Calculated properties

r2SCAN+rVV10 gives the potassium barium zinc selenide K2BaZn2Se4 (No. 12) an electron band mass of 0.28 mₑ.
r2SCAN+rVV10 gives the silver tin selenide Ag2Sn3Se4 (No. 12) a mean Ag Bader volume of 19.8 Å^3, a mean Sn Bader volume of 23.8 Å^3 and a mean Se Bader volume of 27.8 Å^3.